1. Li7In2 (P-3m1), (0001) surface: r2SCAN meta-GGA surface energy γ 0.56 J m-2
2. CaY2Ge4O12 (P4/nbm), (111) surface: r2SCAN+rVV10 (remark: perhaps lowered by a distortion) surface energy γ 1.38 J m-2
3. Pb3CuCa5(0001) surface (P6_3/mcm): r2SCAN meta-GGA surface energy γ 0.62 J m-2
4. Zr2P(10-10) surface (P-62m): r2SCAN meta-GGA surface energy γ 1.51 J m-2
5. Cu2HgGeTe3S (Cm), (021) surface: r2SCAN+rVV10 surface energy γ 0.50 J m-2
6. Ti3LiO6(10-3) surface (C2/m): r2SCAN meta-GGA surface energy γ 0.83 J m-2
7. Co3Fe13(210) surface (Pm-3m): r2SCAN meta-GGA surface energy γ 2.68 J m-2
8. PtNi7Ge8(-111) surface (P-1), non-spin-polarized: r2SCAN meta-GGA surface energy γ 1.37 J m-2